Pt3Ge2 in #63 by BEEF-vdW → DOS near E_F (about ±0.4 eV) 0.393 states/eV per atom
LaYAgZn in F-43m, Ni substituting for Ag, 1 in 8 by r2SCAN+rVV10 → DOS near E_F (about ±0.4 eV) 0.851 states/eV per atom
wolframite-type nickel(II) molybdate, Hf replacing Mo (HfMo), sublattice concentration 1/4 by SCAN+rVV10 (remark: not the ground state) → net spin magnetic moment per cell 6 μ_B, largest on-site spin moment 1.433 μ_B
ordered Ta0.5Nb0.5O2F in #44 by r2SCAN0 → computed band gap E_g 4.80 eV
Mg4IrRhSn2 in #187, neutral Rh-on-Ir antisite (RhIr), 32 atoms/cell by HSE03 → DOS near E_F (about ±0.4 eV) 0.339 states/eV per atom
Mg2RuH4 in #63, Sr replacing Mg (SrMg), sublattice concentration 1/16 by DFT-r2SCAN → a 7.058 Å, unit-cell parameter b 8.454 Å, c lattice constant 4.811 Å, ⟨d_NN⟩ (dopant site, 8-fold coordination) 2.523 Å, volume change per atom 2.735 %
SrCu in #194, Pt replacing Cu (PtCu) (site 2 of 2), sublattice concentration 1/16 by mBEEF (remark: doubtful: it includes the strain energy of another functional's geometry) → substitution energy E_sub -1.68 eV
Y3Sb2Se in P-3m1, (11-20) surface, 4.2 Å film by HISS+SOC → DOS near E_F (about ±0.2 eV) 0.470 states/eV per atom
K2ThF6 in P-62m, Ba substituting for K, 1 in 12 by DFT-PBEsol → net spin magnetic moment per cell 0.918 μ_B, largest on-site spin moment 0.083 μ_B
Co2PdNi(11-20) surface in #187, 3.8 Å thick film by DFT-PBEsol → vacuum work function 4.71 eV
K2Sn3Te5(100) surface in #12, 20.4 Å thick film by DFT-PBEsol → surface formation energy 0.14 J/m2
ordered Hf0.5Zr0.5Cu3 in #25, neutral missing Cu atom (VCu) (site 3 of 4), 32 atoms/cell by r2SCAN+SOC → DOS near E_F (about ±0.4 eV) 0.495 states/eV per atom